We ran PBEsol on tetragonal Fe₂NiAs [#82] and found that its density of states within about 0.4 eV of the Fermi level is 0.843 states/eV per atom, its spin polarisation near the Fermi level is -31.86 %, its shear modulus (Hill average) is 63.14 GPa, its Young's modulus (Hill average) is 169.6 GPa, its elastic constant C11 is 247.3 GPa and its elastic constant C12 is 157.4 GPa.

When the (100) surface of BaSc2As2 [I4/mmm] (4.4 Å film) is calculated with vdW-DF3-opt1, the work function is 3.38 eV.

When orthorhombic NaLi₃S₄ [#21] is calculated with PBEsol, the static dielectric constant is 6.3.

When RhPt2Cu2Ni3 [C2/m] is calculated with MACE-MPA-0 (machine-learned potential), the transverse speed of sound in a polycrystal is 2.529 km/s and the elastic Debye temperature is 359.6 K.

We ran HSE12s on rhombohedral Ti₃Mo₂(0001) surface [#166] (d_slab = 4.6 Å) (remark: doubtful: it includes the strain energy of another functional's geometry) and found that its surface energy is 2.46 J/m2.

We ran r2SCAN on monoclinic AgGaOS(001) surface [#14] (d_slab = 14.6 Å) and found that its calculated band gap is 1.76 eV.

We ran HSE06 on a Pt-for-Ir substitution in tetragonal IrRhCoAl₃ [#99] (1 out of 4) and found that its density of states within about 0.4 eV of the Fermi level is 0.164 states/eV per atom, its spin polarisation near the Fermi level is 27.02 %, its net spin moment of the cell is 3.816 μB and its largest spin moment on one atom is 1.363 μB.

When tetragonal Zn₄SiGeO₈ [#82] is calculated with SevenNet-0 (machine-learned potential), the bulk modulus is 122 GPa.

We ran PBEsol on a (10-10) film of Mn₃Sn (thickness t ≈ 9 Å) (remark: doubtful) and found that its density of states within about 0.2 eV of the Fermi level is 0.974 states/eV per atom, its spin polarisation near the Fermi level is -12.04 % and its largest spin moment on one atom is 2.551 μB.

We ran HSE06 on tetragonal AuAl(001) surface [#129] (d_slab = 10.5 Å) (remark: doubtful: it includes the strain energy of another functional's geometry) and found that its surface energy is 0.87 J/m2.

When a neutral Pd antisite on the vanadium site in hexagonal V₃Pd₄ [#191] (periodic cell with 28 atoms) is calculated with r2SCAN+SOC, the density of states within about 0.4 eV of the Fermi level is 0.841 states/eV per atom.

When a Nb-for-Pd substitution (next to 9 Pd and 5 Ti) in tetragonal Ti₃Pd₅ [#123] (1 out of 20) is calculated with r2SCAN+SOC, the density of states within about 0.4 eV of the Fermi level is 0.783 states/eV per atom.

When a (110) film of Sr2V2O7 (about 12 Å thick (on the ordered crystal's own axes), with Se for the outermost O) is calculated with r2SCAN, the calculated band gap is 2.34 eV.

When an As-for-P substitution (3-fold site) in trigonal Ba₃Cu₄P₄ [#164] (1 out of 12) is calculated with MACE-MPA-0 (machine-learned potential), the substitution energy is -0.01 eV.

We ran rVV10 on Sb substituting for Te (site 1 of 3) in NbW3S5Te3 [P3m1] (1 in 12) (remark: doubtful: the cell isn't fully relaxed) and found that its density of states within about 0.4 eV of the Fermi level is 0.425 states/eV per atom.

When cubic Ba₃SiS₅ [#215] is calculated with PBEsol+D4, the static dielectric constant is 9.4.

When a Na-for-Ta substitution in A15 Ta₃Au [#223] (1 out of 24) is calculated with HSE06, the density of states within about 0.4 eV of the Fermi level is 0.758 states/eV per atom.

We ran HSE06 on the (100) surface of BaMgAsF [P4/nmm] (10.9 Å film) and found that its calculated band gap is 1.89 eV.

When a Br-for-Cl substitution (site 1 of 2) in triclinic CaHCl₂ [#2] (1 out of 20) is calculated with LDA, the calculated widest gap near the Fermi level is 5.383 eV and the calculated gap between filled and empty levels is 5.383 eV.

We ran r2SCAN on hexagonal CaHgO₂(11-20) surface [#194] (d_slab = 8.9 Å) and found that its electron affinity is 2.26 eV.

In the lab, CdSiP2 (I-42d) shows a hole mass of 0.7 m_e (chalcopyrite). We ran r2SCAN+D4 on CdSiP2 [I-42d] and found that its hole mass (harmonic mean over directions) is 0.297 m_e.

We ran LDA+U on orthorhombic CuGeO₃ [#51] (remark: not the ground state) and found that its largest spin moment on one atom is 0.667 μB.

We ran r2SCAN on triclinic CaScMg₄Cu₄ [#2] and found that its bulk modulus is 56 GPa.

When orthorhombic ZrAuAl₂(010) surface [#63] (d_slab = 15.3 Å) is calculated with AM05, the density of states within about 0.2 eV of the Fermi level is 0.643 states/eV per atom.